Calculated properties

BiSbTe3 (R3m), two-dimensional (2D) nanosheet, 3-layer
functional: PBE+D3
remark: doubtful
E_vac − E_CBM: 4.20 eV

MgO (001) surface, 8.4-Å-thick slab
functional: SCAN
E_vac − E_CBM: 1.33 eV
experimental value: MgO (Fm-3m): electron affinity = 1.2 eV

ClIn (001) surface (Cmcm), 6.7-Å-thick slab
functional: HSE06@PBE
E_vac − E_CBM: 2.96 eV

Br2Pb (P3m1), two-dimensional (2D) nanosheet, 4-layer
functional: r²SCAN+rVV10
remark: doubtful
E_vac − E_CBM: 4.15 eV

SbOBr, sheet
functional: rSCAN
E_vac − E_CBM: 5.07 eV

SnPtS2Se2 (Pm), sheet, 2 layers
functional: PBE+D3(BJ)
remark: doubtful
E_vac − E_CBM: 5.11 eV

AlGaP2 (11-20) surface (R3m), 7.8-Å-thick slab
functional: r2SCAN
E_vac − E_CBM: 4.20 eV

GaPRu2 (100) surface (P21), 4.8-Å-thick slab
functional: HSE06
remark: doubtful: the step to a band edge, which was taken from another method's bands, may not hold here
E_vac − E_CBM: 4.50 eV

Sb2Se3, I substituting for Se (site 1 of 3) in a sheet, 16.7% I
functional: HSE06
remark: doubtful
E_vac − E_CBM: 4.08 eV

CdPb4STe4 (11-20) surface (R3m), 6.6-Å-thick slab
functional: PBEsol
E_vac − E_CBM: 4.31 eV

InN4Sc2Y (100) surface (I4/mmm), 4.6-Å-thick slab
functional: PBEsol
E_vac − E_CBM: 2.34 eV

AlN, two-dimensional (2D) nanosheet
functional: PBE
E_vac − E_CBM: 2.42 eV